{"formula": "Si", "case": "substitutional Au neighboring interstitial Na (Au(Si)–Na(i)), M_tot = 1 μ_B at q = +1, M_tot = 0 μ_B at q = 0", "xc": "HISS", "remark": "the spin is unsure; this method missed its lab check", "transition level ε(0/+1) measured from the VBM [eV]": 0.41, "transition level ε(0/+1) measured down from the CBM [eV]": 1.01}
{"formula": "alpha-Bi2Te3", "case": "Co on the Bi site (Co(Bi))", "xc": "r²SCAN+rVV10 with HSE06 band edges", "remark": "spin-orbit coupling matters here, and is left out; less sure for a partly filled d or f shell; this method missed its lab check", "transition level ε(−1/0) measured from the VBM [eV]": 0.21, "transition level ε(−1/0) measured down from the CBM [eV]": 0.63}